At the DFT (r2SCAN) level, BiGaO3 (space group Pmc21) shows a calculated largest gap near EF of 3.001 eV and a calculated energy gap between occupied and unoccupied states of 3.001 eV.